With DFT (r2SCAN), we obtain for B2P2O7F2 in No. 1 a density of 2.69 g/cm³, an energy above competing phases of -2 meV/atom and a cohesive energy of 5.70 eV/atom. With DFT (r2SCAN), we obtain for Os4PrSi2 in No. 65 a density of 14.01 g/cm³, an energy above competing phases of 33 meV/atom and a states at Fermi level of 0.55 per eV per atom. With DFT (r2SCAN), we obtain for ZnK3CsO3 in No. 9 a density of 3.48 g/cm³ and a cohesive energy of 3.00 eV/atom. Calculations on HBO2 in No. 1 with DFT (r2SCAN) yield a density of 2.62 g/cm³ and a cohesive energy of 5.50 eV/atom. Measurements on HBO2 (cubic, P-43n) find a density of 2.486 g/cm³ (298 K). Calculations on Ga2SrBa4Li2P4H2S2 in No. 44 with DFT (r2SCAN) yield a density of 4.37 g/cm³, an energy above competing phases of 54 meV/atom and a cohesive energy of 3.73 eV/atom. Calculations on Sc3Te2Se in I4/mmm with r²SCAN+rVV10 yield a density of 5.50 g/cm³, an energy above competing phases of 91 meV/atom, a cohesive energy of 4.85 eV/atom and a states at Fermi level of 0.66 per eV per atom. Calculations on Al3B19N16 in P-3m1 with DFT (r2SCAN) yield a density of 2.21 g/cm³, an energy above competing phases of 78 meV/atom, a cohesive energy of 6.52 eV/atom and a states at Fermi level of 0.04 per eV per atom. Calculations on AlGa4Ni8Mn2Si in No. 166 with DFT (r2SCAN) yield a density of 8.01 g/cm³, an energy above competing phases of 54 meV/atom, a cohesive energy of 4.37 eV/atom and a states at Fermi level of 0.44 per eV per atom. With r²SCAN+rVV10, we obtain for Ga2NiS4 in No. 164 a density of 3.99 g/cm³ and an energy above competing phases of -21 meV/atom. With r²SCAN+rVV10, we obtain for Ca2SrGeS4 in No. 8 a density of 3.18 g/cm³, an energy above competing phases of 57 meV/atom and a cohesive energy of 4.75 eV/atom. Calculations on AlInO3 in No. 194 with DFT (r2SCAN) yield a density of 5.80 g/cm³, an energy above competing phases of 32 meV/atom and a cohesive energy of 5.45 eV/atom. Calculations on TcWTa2 in No. 225 with DFT (r2SCAN) yield a density of 16.32 g/cm³, an energy above competing phases of 40 meV/atom, a cohesive energy of 7.85 eV/atom and a states at Fermi level of 0.49 per eV per atom. Calculations on V2SiSe4 in Pnma with DFT (r2SCAN) yield a density of 4.87 g/cm³, an energy above competing phases of 5 meV/atom and a cohesive energy of 4.29 eV/atom. Calculations on Li3MgPd4Be16 in P-43m with DFT (r2SCAN) yield a density of 4.36 g/cm³, an energy above competing phases of 9 meV/atom, a cohesive energy of 3.78 eV/atom and a states at Fermi level of 0.25 per eV per atom. With DFT (r2SCAN), we obtain for Pd3NaH4 in No. 55 a density of 7.45 g/cm³, an energy above competing phases of 46 meV/atom, a cohesive energy of 3.01 eV/atom and a states at Fermi level of 0.15 per eV per atom. With DFT (r2SCAN), we obtain for Ta7MnFe8Sb8 in F-43m a density of 11.01 g/cm³ and a cohesive energy of 5.01 eV/atom.